Computed values

rev-vdW-DF2 gives Rh₃Fe₃SiGe₂ [P-6] a magnetization M of 0.91 μ_B/atom. LDA predicts that the (110) Al₂NiCo surface [P4/mmm] (film thickness 10.2 Å) has a magnetization M of 0.00 μ_B/atom. PBEsol gives the (100) surface of FeCoSi2 [P21] (4.4 Å film) a magnetization M of 0.50 μ_B/atom. PBE gives the (11-20) PdCo surface [R-3m] (film thickness 8.0 Å) a magnetization M of 1.13 μ_B/atom. optB86b-vdW gives a (110) film of MnCoAl2 (about 8 Å thick) a magnetization M of 0.65 μ_B/atom. PBEsol predicts that the (101) surface of KFe2As2 [I4/mmm] (7.2 Å film) has a magnetization M of 0.66 μ_B/atom. PW91+U gives ZnMnCdTe₃ [Imm2] a magnetization M of 0.83 μ_B/atom. PBE predicts that the (110) surface of B2 CoTi [Pm-3m] (12.7 Å film) (remark: doubtful) has a magnetization M of 0.22 μ_B/atom. PBE gives the (110) PdPtFe₂ surface [Pmmm] (film thickness 6.5 Å) a magnetization M of 1.71 μ_B/atom. PBE predicts that FeMoCsP₂ [I-4m2] has a magnetization M of 0.55 μ_B/atom. PBEsol gives the (110) InMnNi₂ surface [Fm-3m] (film thickness 6.3 Å) a magnetization M of 1.07 μ_B/atom. PBEsol predicts that Co3Si2 [P-6m2] has a magnetization M of 0.27 μ_B/atom. PBE gives the (11-20) surface of CoCu [R-3m] (4.9 Å film) a magnetization M of 0.87 μ_B/atom. PBE gives a slab cut parallel to the (0001) plane of Co (roughly 14 Å in thickness, outermost Co sites occupied by Ir) a magnetization M of 1.26 μ_B/atom. PBEsol predicts that CrFeSb2 [P-3m1] has a magnetization M of 0.64 μ_B/atom. PBE predicts that the (100) surface of MgNiF4 [Cmmm] (13.2 Å film) has a magnetization M of 0.33 μ_B/atom. PBE gives the (001) rocksalt HoN surface (film thickness 4.8 Å) a magnetization M of 2.01 μ_B/atom. PBEsol gives the (111) fcc Ni surface (film thickness 10.0 Å) a magnetization M of 0.65 μ_B/atom. revPBE predicts that a slab cut parallel to the (001) plane of FeCo (roughly 8 Å in thickness, corresponding to a {110} face of the cubic parent) has a magnetization M of 2.19 μ_B/atom. PBE predicts that NiMnP [Pnma] has a magnetization M of 0.73 μ_B/atom. r2SCAN+rVV10 predicts that SnVS₃Se [P2₁/m] has a magnetization M of 0.18 μ_B/atom. PBE predicts that AuCoFe₂ [Pmmm] has a magnetization M of 1.76 μ_B/atom. As measured, Co5Gd (P6/mmm) has a saturation moment per atom of 0.217 μB. WC gives CaCu5-type Co₅Gd (remark: not the ground state) a magnetization M of 2.30 μ_B/atom. LDA gives a slab cut parallel to the (110) plane of Cu (roughly 10 Å in thickness, outermost Cu sites occupied by Ni) a magnetization M of 0.08 μ_B/atom.